DFT results

Crystal, System, Method, Remark, "Ea of the reverse step, with the products adsorbed apart as the reference [eV]"
the reaction CHC* → CH* + C* on Ir(111) precovered with 5.8 N per nm², 1.03 nm² cell, optB88-vdW//rev-vdW-DF2, the same calculation in rev-vdW-DF2 missed its lab check on clean surfaces' barriers, 1.25